When the reaction Si-O + H2S → Si-SH + H-O of one molecule with one Si-O bond in SiO$_2$ (amorphous, Si:OH = 6:1, model formula Si$_{36}$O$_{75}$H$_6$) (a single 1.61 Å bond, picked for its low product energy, between the attacked Si (bound to 4 O) and the leaving O (bound to 2 Si, bond angle 141°)) is calculated with r2SCAN+rVV10 (remark: this method missed its lab check on reaction energies; the glass is a bond-switching model), the reaction energy relative to the gas-phase molecule and the pristine glass (negative = exothermic) is 0.14 eV.
When the reaction Al(dmap)I* → Al(dmap)* + I* on Al/Cu-terminated θ-CuAl2(101) (dmap: 1-dimethylamino-2-propoxide) is calculated with RPBE//rev-vdW-DF2 (remark: this method puts whole depositions too far uphill), the reaction energy with each species adsorbed separately is -0.05 eV.
When the solute element Mo at the (111)-oriented free surface of rhodium [Fm$\bar{3}$m] (unreconstructed stepped (332) slab, type-B close-packed step edge with a triangular microfacet, terraces 12.3 Å across, 8.0 Å of step per Mo atom) is calculated with DFT-PBEsol (remark: the same calculation in r2SCAN+rVV10 missed its lab check), the step-edge binding energy E$_b$ (most favourable terrace site to most favourable step site, positive for attraction to the step) is 0.45 eV, the step energy change Δβ per unit length (Mo moved from terrace to step) is -56 meV/Å, the log10 of the step-to-terrace site occupancy ratio (most stable site of each, dilute Boltzmann estimate at 25 °C) is 7.6, the log10 of the step-to-terrace site occupancy ratio (most stable site of each, dilute Boltzmann estimate at 200 °C) is 4.8 and the log10 of the step-to-terrace site occupancy ratio (most stable site of each, dilute Boltzmann estimate at 400 °C) is 3.3.
We ran rev-vdW-DF2 on the CH$_3$CH$_2$OH* → CH$_2$CH$_2$OH* + H* step on Mo(110) with a PhCH3 precoverage of 1.1 nm⁻² (lateral cell area: 1.75 nm²) (remark: this method missed its lab check on clean surfaces' barriers; the clean surface's cell may differ in width) and found that its transition-state energy relative to that on the clean surface, both referenced to the gas phase is 0.18 eV.